CuMoO4-III [P-1], As substituting for O (next to 1 Mo), 1 in 16 by TASK (remark: not the ground state) -> net magnetic moment of the simulation cell (spin only) 1 Bohr magnetons, maximum spin magnetic moment on a single atom 0.292 Bohr magnetons
tetragonal Al₂FeB₂ [#127], germanium on the aluminum site (Ge_Al), 1 in every 16 substituted by rMS-RPBEl -> density of states within about 0.4 eV of the Fermi energy 0.305 states/eV per atom, spin polarisation near the Fermi level 11.07 %, net magnetic moment of the simulation cell (spin only) 2.779 Bohr magnetons, maximum spin magnetic moment on a single atom 0.465 Bohr magnetons